formula & space group & system & functional & remark & result \\
\hline
ZrSnPt2S8 & P3m1 & neutral Li interstitial, 36-atom cell & revTPSS & doubtful & total spin moment m$_s$ of the cell 0.250 Bohr magnetons; maximum local spin moment 0.039 Bohr magnetons \\
cubic O$_3$SrTi & #221 & C$_{\mathrm{O}}$, sublattice concentration 1/24 & r2SCAN & - & total spin moment m$_s$ of the cell 2 Bohr magnetons \\
CaP2N4 & Cc & neutral N vacancy (site 2 of 4), 28-atom cell & PBEsol & - & total spin moment m$_s$ of the cell 1 Bohr magnetons; maximum local spin moment 0.101 Bohr magnetons \\
VZn$_7$ & #225 & Zn$_{\mathrm{V}}^{×}$, supercell size: 32 atoms & r2SCAN & doubtful & total spin moment m$_s$ of the cell 5.152 Bohr magnetons \\
Y3MoO6 & R-3 & Ti substituting for Y, 16.7% Ti & r2SCAN & doubtful & total spin moment m$_s$ of the cell 5 Bohr magnetons; maximum local spin moment 1.880 Bohr magnetons \\
CCuNS & #186 & Ta$_{\mathrm{Cu}}$, sublattice concentration 1/8 & HLE17 & - & total spin moment m$_s$ of the cell 2.001 Bohr magnetons \\
GeSb$_2$Te$_4$ & #160 & Fe$_{\mathrm{Sb}}$ (site 2 of 2), sublattice concentration 1/8 & PBEsol+SOC & doubtful: the moment doesn't fit the electron count, so bands are partly filled on this k-mesh & total spin moment m$_s$ of the cell 4.255 Bohr magnetons; maximum local spin moment 3.182 Bohr magnetons; maximum absolute local orbital moment 0.210 Bohr magnetons \\
AgCu2PS4 & Pmn21 & Mn substituting for P, 1 in 4 & r2SCAN & - & total spin moment m$_s$ of the cell 2 Bohr magnetons; maximum local spin moment 2.711 Bohr magnetons \\
InCoF6 & R-3 & neutral F vacancy, 32-atom cell & HISS & - & total spin moment m$_s$ of the cell 15 Bohr magnetons; maximum local spin moment 3.394 Bohr magnetons \\
FrNbOBr4 & C2 & N substituting for O, 1 in 5 & PBEsol & - & total spin moment m$_s$ of the cell 1 Bohr magnetons; maximum local spin moment 0.347 Bohr magnetons \\
NbWMo6 & P4/mmm & Mn substituting for W, 1 in 4 & PBEsol & doubtful & total spin moment m$_s$ of the cell 1.486 Bohr magnetons \\
β-Al2TiO5 & Cmcm & Ni substituting for Al, 12.5% Ni & r2SCAN+rVV10 & doubtful: the run may have ended in a false, metastable or unconverged electronic or spin state & total spin moment m$_s$ of the cell 3 Bohr magnetons; maximum local spin moment 2.008 Bohr magnetons \\